Simulation summary

HfPd5Sb2 (I4/mmm, No. 139) | DFT-r2SCAN | crystallographic density D_x 10.50 g/cm3 | cohesive energy per atom 4.43 eV atom⁻¹ | DOS at E_F 0.552 per eV per atom
SbB4As3O16 (R3, No. 146) | DFT-r2SCAN | crystallographic density D_x 2.68 g/cm3 | formation energy ΔE_cp relative to the most competing phases 104 meV per atom | cohesive energy per atom 5.13 eV atom⁻¹
Li24Hf12AsN23 (R3, No. 146) | DFT-r2SCAN | crystallographic density D_x 7.31 g/cm3 | formation energy ΔE_cp relative to the most competing phases 67 meV per atom | cohesive energy per atom 5.08 eV atom⁻¹
TiMo3N3 (Pm-3m, No. 221) | DFT-r2SCAN | crystallographic density D_x 8.32 g/cm3 | formation energy ΔE_cp relative to the most competing phases 67 meV per atom | cohesive energy per atom 5.93 eV atom⁻¹ | DOS at E_F 0.63 per eV per atom